compound	space group	system	theory	remark	formation energy from the elements [eV/atom]
FeNbAs$_{2}$Cl$_{2}$	P-6m2, hexagonal	magnetic ordering: ferromagnetic	r2SCAN	doubtful: it includes the strain energy of another functional's geometry	-0.43
MgPbZn$_{3}$S$_{5}$	R3m, rhombohedral	-	rSCAN	doubtful: it includes the strain energy of another functional's geometry	-0.95
Ba2YTaF12	C222	-	PET-MAD-S 1.6 (machine-learned potential)	-	-4.08
Bi$_{4}$NO$_{4}$I	C2/m, monoclinic	-	LDA	-	-0.71